First-principles data

* ordered W0.5Mo0.5O3 (space group Pm, No. 6), 2D sheet, 1 layer thick: GGA-PBE hole effective mass mh* harmonically averaged over directions 1.197 m0
* ScLiTe4 (space group P21/c, No. 14), (0 0 1) facet, d_slab = 10.4 Å: GGA-PBE valence band maximum below the vacuum level 4.87 eV
* Rh2CuSe4 (space group I41/amd, No. 141), Bi_Se, 1 out of 16: GGA-PBEsol substitutional energy 0.77 eV
* SnGeSc2In2Se8 (space group C222): GGA-PBEsol average distance from Sn to its 6 nearest neighbors 2.825 angstrom
* In2SeS (space group R3m), sheet, 4 layers: HSE06@PBE calculated band gap Eg 1.36 eV
* SnSi2CGe2 (space group P3m1, No. 156), B_Si (next to 1 C), 25% B-doped, at a (0001) biaxial strain of -2% (ordered structure's axes): LDA (remark: doubtful) net spin magnetization integrated over the cell 0.188 μB, maximum local spin moment 0.016 μB
* ordered Si0.5Ge0.25Sn0.25 (space group R3m, No. 160), (11-20) facet, H-passivated thin film, t = 6.2 Å: GGA-PBE calculated minimum direct energy gap 1.418 eV
* Pb2SeTe (space group R-3m), (11-20) surface, 4.5 Å film: LDA valence band maximum below the vacuum level 4.93 eV
* Ti2Zr3Si3 (space group P63/mcm, No. 193), Ag_Ti, 1 out of 8: GGA-PBEsol density of states N(E) averaged over approximately EF ± 0.4 eV 0.612 states/eV per atom
* Ni2Pd (space group P-3m1, No. 164), (11-20) facet, d_slab = 4.0 Å: GGA-PBE density of states N(E) averaged over approximately EF ± 0.2 eV 1.661 states/eV per atom, spin polarization around the Fermi energy -74.65 %, maximum local spin moment 0.900 μB
* B2 RuAl (space group Pm-3m, No. 221), Mn_Ru, 1 out of 16: GGA-PBE cell length a 3.004 angstrom, ⟨dNN⟩ (dopant site, 8-fold coordination) 2.655 angstrom, change in average atomic volume 0.061 %
* rocksalt zirconium nitride, (1 1 0) facet, d_slab = 9.7 Å: LDA workfunction 2.59 eV; vs observed: ZrN (Fm-3m): work function 3.9 eV
* ordered In0.8Ga0.2Te (space group C2/m, No. 12), (1 0 0) facet, d_slab = 12.4 Å: r²SCAN workfunction 4.38 eV
* ReW6 (space group C2/m, No. 12): MACE-MPA-0 (machine-learned potential) Hill shear modulus 147.8 GPa, E_VRH 390.4 GPa, Hill-averaged Poisson ratio 0.320
* chalcopyrite SnMgAs2: GGA-PBE cell length a 6.158 angstrom, lattice parameter c 12.06 angstrom
* NbSiC2 (space group R3m, No. 160): GGA-PBE density of states N(E) averaged over approximately EF ± 0.2 eV 0.470 states/eV per atom, mean magnitude of the group velocity on the Fermi surface 3.277 10⁵ m/s